First-principles data

Q: What does PET-OMat-S (machine-learned potential) give for CuIr3Ti2Si4 [P-4m2, No. 115] (on the lattice of Zr2Ir3CuSi4)?
A: The elastic constant C44 is 23.33 GPa, the Poisson's ratio νH in the Hill approximation is 0.432, the aggregate compressional wave velocity VP is 4.457 km s⁻¹, the transverse acoustic velocity vT in polycrystalline form is 1.545 km s⁻¹ and the Debye temperature derived from elastic moduli is 208.4 K.

Task: estimate the DFT (r2SCAN) result for Sr2TiRuO6 [Fm-3m].
Answer: elastic constant C44 94.73 GPa, largest atomic spin magnetic moment 1.252 μB, Poisson's ratio νH in the Hill approximation 0.269, aggregate compressional wave velocity VP 7.572 km s⁻¹, transverse acoustic velocity vT in polycrystalline form 4.257 km s⁻¹ and Debye temperature derived from elastic moduli 615.9 K

Q: What does DFT (PBEsol) give for NiMnSe2O8 [P-3m1, No. 164] (remark: not the ground state)?
A: The elastic constant C44 is 18.45 GPa, the largest atomic spin magnetic moment is 4.389 μB, the Poisson's ratio νH in the Hill approximation is 0.359, the aggregate compressional wave velocity VP is 5.557 km s⁻¹, the transverse acoustic velocity vT in polycrystalline form is 2.603 km s⁻¹ and the Debye temperature derived from elastic moduli is 374.9 K.

Task: estimate the MACE-MPA-0 (machine-learned potential) result for Pt7Co2 [P-31m, No. 162].
Answer: elastic constant C44 69.57 GPa, Poisson's ratio νH in the Hill approximation 0.358, aggregate compressional wave velocity VP 4.418 km s⁻¹, transverse acoustic velocity vT in polycrystalline form 2.076 km s⁻¹ and Debye temperature derived from elastic moduli 283.0 K

Q: What does MACE-MPA-0 (machine-learned potential) give for CoPd3Sn4 [P-3m1] (on the lattice of CoCu3Sn4)?
A: The elastic constant C44 is 54.25 GPa, the Poisson's ratio νH in the Hill approximation is 0.379, the aggregate compressional wave velocity VP is 4.602 km s⁻¹, the transverse acoustic velocity vT in polycrystalline form is 2.029 km s⁻¹ and the Debye temperature derived from elastic moduli is 256.9 K.

Q: What does rVV10 give for SiSe2 [P-3m1, No. 164] (on the lattice of SiS2)?
A: The elastic constant C44 is 19.64 GPa and the Poisson's ratio νH in the Hill approximation is 0.307.

Q: What does CHGNet 0.3.0 (machine-learned potential) give for Sc2VAsO8 [I-4]?
A: The elastic constant C44 is 32.18 GPa, the Poisson's ratio νH in the Hill approximation is 0.361, the aggregate compressional wave velocity VP is 6.961 km s⁻¹, the transverse acoustic velocity vT in polycrystalline form is 3.247 km s⁻¹ and the Debye temperature derived from elastic moduli is 493.5 K.

Q: What does SevenNet-l3i5 (machine-learned potential) give for MgNiSn2O6 [R3]?
A: The elastic constant C44 is 58.30 GPa, the Poisson's ratio νH in the Hill approximation is 0.308, the aggregate compressional wave velocity VP is 6.247 km s⁻¹, the transverse acoustic velocity vT in polycrystalline form is 3.290 km s⁻¹ and the Debye temperature derived from elastic moduli is 483.6 K.

Task: estimate the PET-OMat-S (machine-learned potential) result for Co2RuTa [I4/mmm, No. 139].
Answer: elastic constant C44 151.6 GPa, Poisson's ratio νH in the Hill approximation 0.278, aggregate compressional wave velocity VP 5.548 km s⁻¹, transverse acoustic velocity vT in polycrystalline form 3.078 km s⁻¹ and Debye temperature derived from elastic moduli 433.8 K

Task: estimate the DFT (LDA) result for Cs3Ag2I [P4/mmm] (remark: doubtful: it relaxed to a cell whose proportions differ from the given one's by over 8%).
Answer: elastic constant C44 8.73 GPa, Poisson's ratio νH in the Hill approximation 0.267, aggregate compressional wave velocity VP 2.265 km s⁻¹, transverse acoustic velocity vT in polycrystalline form 1.276 km s⁻¹ and Debye temperature derived from elastic moduli 125.5 K

Task: estimate the PET-MAD-S 1.6 (machine-learned potential) result for Ag2KRbTe2 [P-3m1, No. 164].
Answer: elastic constant C44 12.68 GPa, Poisson's ratio νH in the Hill approximation 0.249, aggregate compressional wave velocity VP 3.118 km s⁻¹, transverse acoustic velocity vT in polycrystalline form 1.803 km s⁻¹ and Debye temperature derived from elastic moduli 185.8 K

Q: What does CHGNet 0.3.0 (machine-learned potential) give for Ti5Se4 [I4/m]?
A: The elastic constant C44 is 23.48 GPa, the Poisson's ratio νH in the Hill approximation is 0.395, the aggregate compressional wave velocity VP is 4.268 km s⁻¹, the transverse acoustic velocity vT in polycrystalline form is 1.780 km s⁻¹ and the Debye temperature derived from elastic moduli is 227.0 K.

Q: What does EAM (force field) give for Zr3PdNiCuAl3 [P-6] (remark: doubtful: it relaxed to a cell whose proportions differ from the given one's by over 8%)?
A: The elastic constant C44 is 42.97 GPa, the Poisson's ratio νH in the Hill approximation is 0.415, the aggregate compressional wave velocity VP is 4.856 km s⁻¹, the transverse acoustic velocity vT in polycrystalline form is 1.852 km s⁻¹ and the Debye temperature derived from elastic moduli is 242.0 K.

Task: estimate the MACE-MPA-0 (machine-learned potential) result for Zn5MgBaP2 [P4/mmm, No. 123].
Answer: elastic constant C44 15.51 GPa, Poisson's ratio νH in the Hill approximation 0.317, aggregate compressional wave velocity VP 3.934 km s⁻¹, transverse acoustic velocity vT in polycrystalline form 2.038 km s⁻¹ and Debye temperature derived from elastic moduli 253.2 K

Q: What does PET-OMat-S (machine-learned potential) give for CoPd5Si3 [I-4m2]?
A: The elastic constant C44 is 41.96 GPa, the Poisson's ratio νH in the Hill approximation is 0.356, the aggregate compressional wave velocity VP is 5.192 km s⁻¹, the transverse acoustic velocity vT in polycrystalline form is 2.453 km s⁻¹ and the Debye temperature derived from elastic moduli is 332.8 K.

Task: estimate the DFT (r2SCAN) result for AuIn3P2Te2 [P-4m2].
Answer: elastic constant C44 29.06 GPa, Poisson's ratio νH in the Hill approximation 0.330, aggregate compressional wave velocity VP 3.791 km s⁻¹, transverse acoustic velocity vT in polycrystalline form 1.909 km s⁻¹ and Debye temperature derived from elastic moduli 206.6 K

Q: What does PET-OMat-S (machine-learned potential) give for Cu5Rh3 [I-4m2, No. 119]?
A: The elastic constant C44 is 90.09 GPa, the Poisson's ratio νH in the Hill approximation is 0.350, the aggregate compressional wave velocity VP is 4.904 km s⁻¹, the transverse acoustic velocity vT in polycrystalline form is 2.357 km s⁻¹ and the Debye temperature derived from elastic moduli is 337.4 K.

Q: What does PET-OMat-S (machine-learned potential) give for MnCo4Ga3 [P4/mmm]?
A: The elastic constant C44 is 108.2 GPa, the Poisson's ratio νH in the Hill approximation is 0.312, the aggregate compressional wave velocity VP is 5.576 km s⁻¹, the transverse acoustic velocity vT in polycrystalline form is 2.917 km s⁻¹ and the Debye temperature derived from elastic moduli is 425.9 K.

Q: What does MACE-MPA-0 (machine-learned potential) give for Ni6VGe6 [P6/mmm, No. 191]?
A: The elastic constant C44 is 50.56 GPa, the Poisson's ratio νH in the Hill approximation is 0.322, the aggregate compressional wave velocity VP is 5.312 km s⁻¹, the transverse acoustic velocity vT in polycrystalline form is 2.724 km s⁻¹ and the Debye temperature derived from elastic moduli is 384.6 K.

Q: What does DFT (r2SCAN) give for B2 RuV [Pm-3m, No. 221]?
A: The elastic constant C44 is 103.8 GPa, the Poisson's ratio νH in the Hill approximation is 0.356, the aggregate compressional wave velocity VP is 6.414 km s⁻¹, the transverse acoustic velocity vT in polycrystalline form is 3.033 km s⁻¹ and the Debye temperature derived from elastic moduli is 428.2 K.

Q: What does SG4 give for Hg4ZnSe2Te3 [I-4m2, No. 119] (on the lattice of CdHg4Se2Te3)?
A: The elastic constant C44 is 22.05 GPa, the Poisson's ratio νH in the Hill approximation is 0.316, the aggregate compressional wave velocity VP is 2.840 km s⁻¹, the transverse acoustic velocity vT in polycrystalline form is 1.472 km s⁻¹ and the Debye temperature derived from elastic moduli is 154.1 K.

Task: estimate the SevenNet-0 (machine-learned potential) result for AgBaSeF [P4/nmm, No. 129].
Answer: elastic constant C44 19.53 GPa, Poisson's ratio νH in the Hill approximation 0.339, aggregate compressional wave velocity VP 3.321 km s⁻¹, transverse acoustic velocity vT in polycrystalline form 1.641 km s⁻¹ and Debye temperature derived from elastic moduli 192.2 K

Task: estimate the MACE-MPA-0 (machine-learned potential) result for Pt6HfY [P4/mmm, No. 123].
Answer: elastic constant C44 106.6 GPa, Poisson's ratio νH in the Hill approximation 0.316, aggregate compressional wave velocity VP 4.402 km s⁻¹, transverse acoustic velocity vT in polycrystalline form 2.284 km s⁻¹ and Debye temperature derived from elastic moduli 295.8 K

Task: estimate the DFT (PBEsol) result for Ag3TeS3F [R3m].
Answer: elastic constant C44 3.64 GPa, Poisson's ratio νH in the Hill approximation 0.435, aggregate compressional wave velocity VP 3.083 km s⁻¹, transverse acoustic velocity vT in polycrystalline form 1.048 km s⁻¹, Debye temperature derived from elastic moduli 125.2 K and directional harmonic mean hole mass ⟨1/mh*⟩⁻¹ 0.659 m_e

Q: What does PET-MAD-S 1.6 (machine-learned potential) give for TlAgNa2F6 [R3, No. 146]?
A: The elastic constant C44 is 13.65 GPa, the Poisson's ratio νH in the Hill approximation is 0.360, the aggregate compressional wave velocity VP is 3.332 km s⁻¹, the transverse acoustic velocity vT in polycrystalline form is 1.559 km s⁻¹ and the Debye temperature derived from elastic moduli is 212.8 K.

Q: What does MACE-MPA-0 (machine-learned potential) give for Sc2Pr2PbO7 [I4/mmm, No. 139]?
A: The elastic constant C44 is 19.61 GPa, the Poisson's ratio νH in the Hill approximation is 0.365, the aggregate compressional wave velocity VP is 5.538 km s⁻¹, the transverse acoustic velocity vT in polycrystalline form is 2.557 km s⁻¹ and the Debye temperature derived from elastic moduli is 352.1 K.

Q: What does PET-OMat-S (machine-learned potential) give for Al3Co4 [I4/mmm, No. 139]?
A: The elastic constant C44 is 133.2 GPa and the Poisson's ratio νH in the Hill approximation is 0.283.

Task: estimate the PET-OMat-S (machine-learned potential) result for In4GaPSb4 [R3m].
Answer: elastic constant C44 17.34 GPa, Poisson's ratio νH in the Hill approximation 0.296, empirically estimated Vickers hardness 2.806 GPa, aggregate compressional wave velocity VP 3.511 km s⁻¹, transverse acoustic velocity vT in polycrystalline form 1.890 km s⁻¹ and Debye temperature derived from elastic moduli 195.0 K

Task: estimate the PET-OMAD-S (machine-learned potential) result for Ir5Ag [P4/mmm].
Answer: elastic constant C44 139.7 GPa, Poisson's ratio νH in the Hill approximation 0.265, aggregate compressional wave velocity VP 4.924 km s⁻¹, transverse acoustic velocity vT in polycrystalline form 2.785 km s⁻¹ and Debye temperature derived from elastic moduli 378.3 K

Q: What does SevenNet-0 (machine-learned potential) give for SnGaLa [P6/mmm, No. 191]?
A: The elastic constant C44 is 6.74 GPa and the Poisson's ratio νH in the Hill approximation is 0.468.

Q: What does PET-OMat-S (machine-learned potential) give for PbNiFe2 [P4/mmm, No. 123]?
A: The elastic constant C44 is 53.47 GPa and the Poisson's ratio νH in the Hill approximation is 0.329.

Q: What does PET-OMat-S (machine-learned potential) give for Mn2Co3Pt2Ni [I-4m2]?
A: The elastic constant C44 is 209.2 GPa, the Poisson's ratio νH in the Hill approximation is 0.233, the aggregate compressional wave velocity VP is 5.734 km s⁻¹, the transverse acoustic velocity vT in polycrystalline form is 3.384 km s⁻¹ and the Debye temperature derived from elastic moduli is 492.7 K.